DFT results

Task: estimate the HSE06-D3(BJ)//r2SCAN+rVV10 result for the reaction O-[C3H9Si]* + Ru(EtCp)2 → O-Ru(EtCp)* + [C3H9Si]EtCp (Ru(EtCp)2 = bis(ethylcyclopentadienyl)ruthenium) at a full inhibitor layer of hexamethyldisilazane (bound by SiMe3(NHSiMe3) + H* → SiC3H9* + SiC3H11N; 2.8 per nm²), less one molecule per cell, on a-SiO2 (4.1 OH/nm²) (lateral cell area: 1.45 nm²) (remark: not checked against measurements; a higher saddle may lie on the way; from a constrained structure, not a true saddle; one patch of a glass that a learned potential made; the slab has a lower form).
Answer: E_TS relative to the separated reactants 3.26 eV and E_a from the adsorbed state 4.08 eV